Simulation summary

| Crystal | Symmetry | Method | Extinction ratio of the wire grid at 365 nm [dB] | Wire-grid polarizer transmittance at 365 nm [%] |
|---|---|---|---|---|
| Zr6PtSb2 | P-62m | Meep, on r²SCAN | 27.7 | 65 |
| Sc4Mg3Fe | P4/mmm | Meep, on r²SCAN | 20.5 | 64 |
| Pt₂Ni₃B₂ | C2/m | Meep, on r²SCAN | 23.6 | 65 |
| Ni₄MgO₈ | R-3m | Meep, on r²SCAN+U with the gap of HSE06 | 14.7 | 75 |
| alpha-Sm | R-3m | Meep, on r²SCAN | 25.8 | 69 |
| β-MoFeO₄ | - | Meep, on r²SCAN+U with the gap of HSE06 | 2.2 | 90 |
| RuO3 | P6322 | Meep, on r²SCAN | 18.1 | 64 |
| Ruddlesden-Popper Cr₂Sr₃O₇ | - | Meep, on r²SCAN+U with the gap of HSE06 | 6.2 | 83 |
| AlFe₈Nb₃ | P3m1 | Meep, on r²SCAN | 36.3 | 66 |
| Ni₇Mn | Fm-3m | Meep, on r²SCAN | 26.8 | 69 |
| Mn₄LuCaSi₄ | P4/mmm | Meep, on r²SCAN | 30.2 | 65 |
| monoclinic V₂O₃ | - | Meep, on r²SCAN+U with the gap of HSE06 | 7.9 | 78 |